Calculated properties

| crystal | space group | system | functional | remark | interstitial O–vacancy binding energy without zero-point correction (positive = attractive) [eV] | ZPE-corrected binding energy of interstitial oxygen to the vacancy (positive for attraction) [eV] |
|---|---|---|---|---|---|---|
| RuTi | Pm-3m | O trapped at a vacancy of Ti, O next to 1 Ru and 4 Ti, one Ru atom moved from its own site to a site of Ti | r²SCAN | not checked against measurements | 1.23 | 1.23 |